Relaxed structures from a DFT study of Sb on As's site at the As core of the perfect 60° dislocation in GaAs (F-43m)

They can include metastable forms and reference structures, such as a clean host or a free molecule. Learned potentials proposed many of the starting structures, and made any amorphous part.

The defect in the dipole's cell (As287Ga288Sb, charge -2), relaxed in r2SCAN:
576
Lattice="18.9511 -19.7375 -0.8986 22.6495 19.7375 0.508 0 0 16.0337" pbc="T T T"
As 24.82 -0.429 -0.234
As 23.016 -3.708 0.003
Ga 18.34 -2.883 -0.007
Ga 25.323 -2.867 0.003
Ga 23.182 -6.17 0.135
As 16.111 -3.776 0.072
As 20.642 -16.861 0.206
Ga 23.017 -16.025 0.203
As 23.187 -13.559 0.231
Ga 25.55 -12.763 0.246
As 25.605 -10.274 0.225
Ga 20.928 -9.453 0.217
As 20.875 -6.993 0.157
As 27.957 -6.917 0.201
Ga 16.274 -6.211 0.214
As 30.343 -3.434 0.175
Ga 16.122 -16.036 0.264
As 16.277 -13.582 0.324
Ga 18.579 -12.743 0.262
As 18.624 -10.288 0.262
Ga 27.951 -9.432 0.269
Ga 30.3 -5.981 0.279
Ga 14.068 -9.487 0.383
As 14.015 -7.066 0.386
Ga 11.648 -3.022 0.418
As 11.139 -0.648 0.39
As 11.785 -10.295 0.51
Ga 32.877 -2.736 0.497
Ga 9.475 -6.371 0.622
As 7.162 -7.049 0.727
As 9.472 -3.988 0.747
As 40.434 -0.435 0.659
As 33.522 -0.317 0.722
Ga 35.924 0.441 0.675
As 36.466 2.866 0.833
Ga 5.167 -2.856 0.878
Ga 1.198 0.442 1.045
Ga 32.133 3.962 1.009
Ga 34.442 7.036 0.96
As 5.705 -0.441 1.071
Ga 8.129 0.325 1.067
As 8.778 2.748 1.116
As 32.129 6.354 1.064
As 29.895 3.115 1.166
Ga 11.271 3.487 1.169
As 11.3 6.026 1.231
Ga 29.814 10.28 1.167
Ga 13.652 6.927 1.33
Ga 27.562 7.08 1.253
As 13.658 9.448 1.278
As 27.521 9.5 1.265
Ga 25.33 13.592 1.344
Ga 25.453 3.742 1.411
As 18.411 6.152 1.412
As 25.315 6.189 1.356
Ga 20.715 6.984 1.407
As 20.673 9.446 1.38
Ga 16.003 10.276 1.352
Ga 22.975 10.284 1.355
As 23.028 12.74 1.383
As 16.065 12.762 1.356
Ga 18.423 13.56 1.399
As 25.502 16.043 1.422
As 14.464 -0.588 1.525
As 16.285 2.834 1.457
As 23.216 2.861 1.506
Ga 18.579 3.684 1.484
As 18.625 16.022 1.458
Ga 20.995 16.866 1.468
As 21.364 -0.441 1.746
Ga 16.677 0.38 1.673
Ga 23.62 0.42 1.73
As 28.273 -0.354 1.772
As 19.521 -3.718 2.02
As 26.605 -3.652 2.049
Ga 21.797 -2.881 1.979
Ga 30.283 0.883 2.023
Ga 14.948 -2.96 2.058
Ga 28.955 -2.761 2.115
Ga 19.533 -16.025 2.219
Ga 22.038 -12.734 2.237
As 22.092 -10.269 2.224
Ga 24.423 -9.452 2.22
As 17.423 -7.02 2.224
As 24.389 -6.977 2.155
Ga 19.7 -6.173 2.154
Ga 26.716 -6.13 2.18
As 17.2 -16.883 2.255
As 19.709 -13.566 2.259
Ga 15.179 -12.735 2.343
As 29.118 -10.313 2.291
Ga 17.484 -9.465 2.272
As 31.478 -6.884 2.312
As 15.199 -10.3 2.372
Ga 12.872 -6.274 2.408
As 12.755 -3.864 2.397
Ga 10.638 -9.527 2.538
Ga 33.855 -6.117 2.456
As 34.023 -3.638 2.505
As 10.614 -7.129 2.597
Ga 36.453 -2.862 2.57
As 36.986 -0.433 2.669
Ga 39.357 0.419 2.672
Ga 6.073 -6.207 2.756
Ga 8.458 -3.095 2.793
Ga 32.571 0.716 2.766
As 6.157 -3.776 2.856
Ga 35.458 3.779 2.859
As 35.538 6.205 2.942
As 2.272 -0.413 3.044
As 33.168 3.077 2.981
As 9.054 -0.731 3.098
Ga 4.647 0.437 3.075
As 5.197 2.864 3.103
Ga 7.639 3.627 3.138
Ga 30.993 7.113 3.093
As 30.964 9.515 3.148
Ga 28.766 3.908 3.185
As 7.754 6.116 3.159
As 28.714 6.317 3.241
Ga 10.133 6.896 3.234
Sb 12.659 2.689 3.301
Ga 12.488 10.327 3.264
Ga 26.393 10.31 3.285
As 26.424 12.745 3.332
As 26.601 2.915 3.42
Ga 15.1 3.683 3.438
As 14.903 6.154 3.362
As 21.885 6.16 3.416
Ga 17.223 6.991 3.403
Ga 24.163 7.008 3.365
As 17.191 9.461 3.365
As 24.113 9.458 3.351
Ga 19.517 10.275 3.385
As 19.576 12.737 3.401
Ga 21.903 13.571 3.397
Ga 24.432 16.893 3.442
Ga 13.194 0.095 3.452
As 19.774 2.858 3.525
Ga 22.047 3.703 3.496
As 22.099 16.027 3.462
As 17.904 -0.45 3.72
Ga 20.163 0.411 3.712
Ga 27.048 0.496 3.727
As 24.82 -0.429 3.775
As 23.016 -3.708 4.011
Ga 18.339 -2.884 4.004
Ga 25.322 -2.867 4.011
Ga 23.182 -6.17 4.143
As 16.104 -3.763 4.093
As 20.642 -16.86 4.214
Ga 23.017 -16.025 4.213
As 23.187 -13.559 4.241
As 25.605 -10.274 4.234
Ga 20.927 -9.453 4.226
As 20.874 -6.993 4.166
As 27.957 -6.916 4.208
Ga 16.27 -6.201 4.229
As 30.344 -3.434 4.184
Ga 16.121 -16.036 4.272
As 16.276 -13.582 4.332
Ga 25.55 -12.763 4.261
Ga 18.579 -12.742 4.271
As 18.624 -10.288 4.271
Ga 27.951 -9.431 4.277
Ga 30.301 -5.981 4.287
Ga 14.068 -9.486 4.392
As 14.013 -7.065 4.395
Ga 11.635 -3.058 4.429
As 11.141 -0.69 4.407
As 11.784 -10.294 4.519
Ga 32.879 -2.736 4.506
Ga 9.468 -6.386 4.629
As 7.155 -7.058 4.735
As 40.434 -0.435 4.668
As 33.523 -0.317 4.73
Ga 35.924 0.44 4.683
As 9.458 -4.007 4.753
As 36.466 2.866 4.841
Ga 5.168 -2.856 4.887
Ga 32.132 3.962 5.018
Ga 34.441 7.036 4.969
As 5.707 -0.441 5.08
Ga 8.129 0.328 5.08
Ga 1.198 0.442 5.055
As 32.128 6.354 5.073
As 8.779 2.748 5.164
As 29.896 3.111 5.174
Ga 29.81 10.274 5.176
As 11.301 6.028 5.277
Ga 13.652 6.928 5.346
Ga 27.56 7.078 5.262
As 13.658 9.448 5.288
As 27.518 9.497 5.274
Ga 11.274 3.489 5.373
Ga 25.452 3.741 5.42
As 18.412 6.155 5.421
As 25.313 6.188 5.365
Ga 20.716 6.985 5.417
As 20.673 9.447 5.389
Ga 16.003 10.277 5.362
Ga 22.975 10.284 5.364
As 23.028 12.741 5.392
As 16.065 12.763 5.365
Ga 18.424 13.561 5.408
Ga 25.33 13.592 5.353
As 25.502 16.043 5.431
As 16.285 2.84 5.495
As 23.216 2.861 5.516
Ga 18.579 3.689 5.516
As 18.626 16.023 5.467
Ga 20.995 16.867 5.478
As 14.467 -0.562 5.584
Ga 16.691 0.388 5.678
Ga 23.62 0.42 5.739
As 21.364 -0.441 5.756
As 28.273 -0.355 5.781
As 19.522 -3.718 6.03
Ga 21.798 -2.881 5.988
Ga 30.283 0.881 6.041
As 26.605 -3.652 6.057
Ga 14.94 -2.945 6.088
Ga 28.954 -2.761 6.123
Ga 19.532 -16.024 6.227
Ga 22.037 -12.734 6.246
As 22.092 -10.269 6.232
Ga 24.422 -9.451 6.229
As 17.422 -7.018 6.233
As 24.389 -6.976 6.163
Ga 19.7 -6.172 6.163
Ga 26.716 -6.13 6.188
As 17.2 -16.883 6.263
As 19.708 -13.566 6.267
As 29.115 -10.299 6.305
Ga 17.483 -9.463 6.281
As 31.478 -6.882 6.321
Ga 15.178 -12.734 6.351
As 15.199 -10.299 6.381
Ga 12.872 -6.277 6.42
As 12.755 -3.867 6.41
Ga 10.639 -9.527 6.548
Ga 33.855 -6.115 6.465
As 34.023 -3.637 6.514
As 10.613 -7.129 6.606
Ga 36.454 -2.862 6.579
As 36.985 -0.433 6.678
Ga 39.357 0.419 6.681
Ga 6.073 -6.207 6.765
Ga 8.461 -3.099 6.801
Ga 32.572 0.716 6.774
As 6.158 -3.776 6.865
Ga 35.459 3.78 6.867
As 33.168 3.077 6.989
As 35.538 6.205 6.951
As 9.049 -0.732 7.104
As 2.272 -0.415 7.053
Ga 4.647 0.436 7.085
As 5.185 2.865 7.119
Ga 30.993 7.113 7.102
Ga 7.621 3.625 7.159
Ga 28.767 3.907 7.192
As 7.755 6.117 7.172
As 28.714 6.316 7.25
As 30.964 9.515 7.157
As 12.664 2.713 7.346
Ga 10.131 6.918 7.254
Ga 12.489 10.331 7.273
Ga 26.393 10.31 7.294
As 26.425 12.745 7.341
Ga 13.14 0.242 7.444
As 26.601 2.914 7.429
Ga 14.988 3.642 7.444
As 14.881 6.125 7.372
As 21.886 6.161 7.426
Ga 17.21 6.968 7.411
Ga 24.164 7.009 7.374
As 17.182 9.444 7.374
As 24.114 9.458 7.361
Ga 19.509 10.266 7.393
As 19.573 12.73 7.409
Ga 21.9 13.567 7.406
As 19.782 2.858 7.54
Ga 22.053 3.704 7.509
As 22.098 16.024 7.471
Ga 24.43 16.892 7.451
As 17.904 -0.445 7.732
Ga 20.165 0.41 7.723
Ga 27.047 0.495 7.736
As 24.819 -0.429 7.784
As 23.016 -3.707 8.02
Ga 18.34 -2.88 8.013
Ga 25.323 -2.867 8.019
As 16.106 -3.761 8.107
As 20.637 -16.861 8.225
Ga 23.01 -16.025 8.225
As 23.185 -13.559 8.25
As 25.604 -10.272 8.243
Ga 20.927 -9.452 8.234
As 20.874 -6.992 8.175
As 27.956 -6.912 8.219
Ga 16.27 -6.201 8.239
Ga 23.182 -6.17 8.152
As 30.344 -3.433 8.192
Ga 16.12 -16.036 8.281
As 16.276 -13.581 8.341
Ga 25.549 -12.761 8.268
Ga 18.578 -12.742 8.279
As 18.623 -10.287 8.28
Ga 27.949 -9.425 8.289
Ga 30.301 -5.979 8.296
Ga 14.069 -9.487 8.402
As 14.014 -7.066 8.407
Ga 11.646 -3.026 8.431
As 11.137 -0.653 8.404
As 11.785 -10.294 8.529
Ga 32.878 -2.735 8.514
Ga 9.475 -6.373 8.638
As 7.162 -7.05 8.744
As 40.433 -0.436 8.676
As 33.522 -0.317 8.739
Ga 35.923 0.441 8.692
As 9.471 -3.991 8.763
As 36.465 2.866 8.85
Ga 5.168 -2.856 8.895
Ga 32.134 3.962 9.026
Ga 34.442 7.036 8.978
As 5.71 -0.441 9.089
Ga 8.134 0.333 9.085
Ga 1.198 0.441 9.063
As 32.129 6.354 9.081
As 8.816 2.745 9.152
As 29.897 3.115 9.183
Ga 29.814 10.28 9.184
Ga 11.358 3.456 9.306
As 11.312 6.008 9.269
Ga 27.562 7.08 9.27
As 13.658 9.448 9.296
As 27.521 9.5 9.283
Ga 25.455 3.742 9.43
As 18.408 6.151 9.429
As 25.315 6.189 9.374
Ga 13.649 6.929 9.352
Ga 20.713 6.982 9.425
As 20.67 9.444 9.397
Ga 16.002 10.274 9.37
Ga 22.973 10.283 9.372
As 23.027 12.739 9.4
As 16.065 12.76 9.373
Ga 18.423 13.559 9.416
Ga 25.33 13.592 9.362
As 25.503 16.043 9.439
As 16.257 2.835 9.487
As 23.219 2.861 9.527
Ga 18.56 3.686 9.514
As 18.625 16.022 9.475
Ga 20.995 16.866 9.486
As 14.446 -0.543 9.564
Ga 16.676 0.387 9.687
Ga 23.621 0.42 9.749
As 21.365 -0.441 9.766
As 28.274 -0.354 9.788
As 19.522 -3.717 10.038
Ga 21.798 -2.881 9.997
Ga 30.283 0.884 10.04
As 26.605 -3.649 10.066
Ga 14.933 -2.929 10.088
Ga 28.956 -2.761 10.132
Ga 19.528 -16.025 10.236
As 22.091 -10.268 10.24
Ga 24.421 -9.449 10.236
As 17.423 -7.017 10.242
As 24.389 -6.975 10.171
Ga 19.7 -6.171 10.171
Ga 26.715 -6.125 10.196
As 17.197 -16.884 10.272
As 19.708 -13.566 10.275
Ga 22.036 -12.733 10.253
As 29.117 -10.31 10.307
Ga 17.483 -9.463 10.29
As 31.478 -6.883 10.329
Ga 15.179 -12.735 10.361
As 15.199 -10.3 10.391
Ga 12.872 -6.268 10.428
As 12.752 -3.855 10.415
Ga 33.855 -6.117 10.473
As 34.023 -3.638 10.522
Ga 10.64 -9.524 10.556
As 10.615 -7.125 10.614
Ga 36.453 -2.863 10.587
As 36.985 -0.434 10.686
Ga 39.356 0.418 10.689
Ga 6.074 -6.206 10.773
Ga 8.462 -3.094 10.809
Ga 32.571 0.716 10.783
As 6.16 -3.775 10.873
Ga 35.459 3.779 10.876
As 33.168 3.077 10.998
As 35.538 6.205 10.96
As 9.05 -0.727 11.113
As 2.273 -0.414 11.061
Ga 4.649 0.437 11.091
As 5.198 2.864 11.12
Ga 30.995 7.114 11.11
Ga 7.645 3.621 11.151
Ga 28.769 3.909 11.202
As 7.758 6.113 11.175
As 30.966 9.517 11.165
As 12.674 2.706 11.327
As 28.715 6.319 11.258
Ga 10.137 6.9 11.251
Ga 12.488 10.328 11.28
Ga 26.393 10.31 11.302
As 26.425 12.746 11.349
Ga 13.148 0.238 11.448
As 26.604 2.916 11.437
Ga 14.991 3.638 11.449
As 14.879 6.122 11.378
As 21.885 6.16 11.433
Ga 17.207 6.966 11.42
Ga 24.163 7.008 11.382
As 17.181 9.443 11.382
As 24.113 9.458 11.368
Ga 19.508 10.264 11.402
As 19.572 12.729 11.417
Ga 21.899 13.567 11.415
As 19.77 2.857 11.542
Ga 22.044 3.703 11.514
As 22.098 16.024 11.479
Ga 24.431 16.892 11.459
As 17.898 -0.446 11.738
Ga 20.159 0.41 11.73
Ga 27.05 0.497 11.744
As 24.822 -0.428 11.793
As 23.018 -3.708 12.028
Ga 18.338 -2.88 12.021
Ga 25.324 -2.866 12.029
As 16.102 -3.756 12.109
As 20.639 -16.86 12.229
Ga 23.013 -16.024 12.224
As 25.604 -10.272 12.249
Ga 20.928 -9.453 12.243
As 20.876 -6.993 12.182
As 27.956 -6.913 12.224
Ga 16.269 -6.197 12.245
Ga 23.183 -6.17 12.16
As 30.344 -3.433 12.201
Ga 16.12 -16.037 12.29
As 16.276 -13.583 12.349
As 23.186 -13.558 12.255
Ga 25.549 -12.761 12.272
Ga 18.579 -12.744 12.287
As 18.625 -10.29 12.286
Ga 27.949 -9.426 12.289
Ga 30.301 -5.98 12.303
Ga 14.069 -9.484 12.41
As 14.013 -7.062 12.414
Ga 11.646 -3.02 12.441
As 11.14 -0.646 12.412
As 11.785 -10.293 12.537
Ga 32.878 -2.736 12.522
Ga 9.476 -6.371 12.646
As 40.434 -0.436 12.684
As 33.522 -0.317 12.747
Ga 35.924 0.44 12.7
As 7.163 -7.049 12.752
As 9.472 -3.989 12.771
Ga 5.169 -2.855 12.903
As 36.465 2.865 12.859
Ga 32.133 3.963 13.036
Ga 34.442 7.037 12.986
As 5.709 -0.44 13.096
Ga 8.132 0.334 13.094
Ga 1.198 0.441 13.07
As 32.129 6.355 13.09
As 8.815 2.745 13.157
As 29.897 3.112 13.192
Ga 29.815 10.281 13.192
Ga 11.357 3.456 13.279
As 11.311 6.009 13.273
Ga 27.562 7.081 13.279
As 13.658 9.448 13.303
As 27.522 9.501 13.291
Ga 25.455 3.743 13.435
As 18.407 6.151 13.438
As 25.315 6.19 13.381
Ga 13.648 6.928 13.358
Ga 20.713 6.982 13.433
As 20.67 9.444 13.406
Ga 16.002 10.273 13.378
Ga 22.974 10.283 13.381
As 23.028 12.739 13.409
As 16.065 12.76 13.382
Ga 18.423 13.559 13.424
Ga 25.33 13.592 13.37
As 25.503 16.043 13.447
As 16.256 2.834 13.496
As 23.22 2.861 13.529
Ga 18.559 3.685 13.522
As 18.625 16.022 13.483
Ga 20.995 16.866 13.494
As 14.447 -0.545 13.573
Ga 16.677 0.386 13.697
As 21.364 -0.442 13.771
As 28.274 -0.354 13.798
Ga 23.62 0.42 13.755
As 19.523 -3.718 14.044
Ga 21.799 -2.882 14.003
As 26.605 -3.652 14.075
Ga 14.934 -2.932 14.097
Ga 28.954 -2.761 14.141
Ga 30.283 0.882 14.059
Ga 19.533 -16.025 14.244
As 22.092 -10.269 14.249
Ga 24.423 -9.451 14.245
As 17.425 -7.024 14.244
As 24.389 -6.976 14.18
Ga 19.701 -6.173 14.179
Ga 26.716 -6.13 14.206
As 17.2 -16.884 14.28
As 19.709 -13.566 14.284
Ga 22.037 -12.734 14.261
As 29.115 -10.301 14.31
Ga 17.485 -9.468 14.295
As 31.478 -6.882 14.337
Ga 15.179 -12.735 14.368
As 15.2 -10.3 14.397
Ga 12.872 -6.267 14.436
As 12.752 -3.855 14.424
Ga 33.855 -6.116 14.481
As 34.023 -3.637 14.531
Ga 10.639 -9.523 14.565
As 10.615 -7.125 14.623
Ga 36.453 -2.862 14.595
As 36.985 -0.433 14.695
Ga 39.357 0.419 14.697
Ga 6.074 -6.205 14.781
Ga 8.463 -3.095 14.818
Ga 32.573 0.716 14.792
As 6.16 -3.775 14.882
Ga 35.459 3.779 14.884
As 33.168 3.077 15.007
As 35.538 6.205 14.968
As 9.051 -0.729 15.12
As 2.272 -0.414 15.068
Ga 4.647 0.436 15.098
As 5.188 2.865 15.123
Ga 7.624 3.625 15.145
Ga 30.994 7.114 15.119
Ga 28.767 3.908 15.209
As 7.755 6.117 15.179
Ga 10.131 6.917 15.249
As 30.965 9.517 15.174
As 12.66 2.712 15.305
As 28.714 6.318 15.266
Ga 12.489 10.33 15.287
Ga 26.394 10.311 15.31
Ga 13.137 0.239 15.448
As 26.601 2.915 15.445
As 14.88 6.123 15.384
As 21.887 6.16 15.441
Ga 17.209 6.966 15.43
Ga 24.164 7.009 15.39
As 17.181 9.443 15.39
As 24.115 9.459 15.376
Ga 19.509 10.265 15.41
As 19.572 12.73 15.425
As 26.426 12.746 15.357
Ga 21.899 13.567 15.423
As 19.783 2.856 15.541
Ga 14.985 3.639 15.456
Ga 22.053 3.703 15.517
As 22.098 16.024 15.487
Ga 24.43 16.892 15.467
As 17.901 -0.448 15.746
Ga 20.162 0.408 15.736
Ga 27.047 0.496 15.752
